{"formula": "ordered Mg2NCl0.5I0.5", "sg": "R-3m", "xc": "WC", "calculated lowest direct bandgap [eV]": 0.371}
{"formula": "MgAg2SiSe4", "sg": "I-42m", "xc": "PBEsol", "E_form [eV atom⁻¹]": -0.47}
{"formula": "ZnSnSe3", "sg": "R-3", "xc": "HSE06", "calculated E_gap [eV]": 1.14}
{"formula": "intermetallic TaPd", "sg": "P4/nmm", "xc": "r2SCAN", "unit-cell edge length a [Å]": 3.291, "lattice parameter c [Å]": 6.073, "density [g/cm^3]": 14.51, "average nearest-neighbor distance [Å]": 2.698}